With rev-vdW-DF2, we obtain for the band of the O-H stretch of OH bonded to Si (one mode per cell) at the reacting site after the step O-HfI3* + H2O → O-HfI2(OH)* + HI (earlier: HfI4 binds at O-H and loses I as HI) on low-cristobalite SiO$_2$(101) (single-silanol coverage: 4.9 nm⁻²) (A$_{cell}$ = 1.6 nm²) (remark: such values missed their lab check in r2SCAN+rVV10; the product may have lower forms) a vibrational frequency in the harmonic approximation of 3665 cm^-1.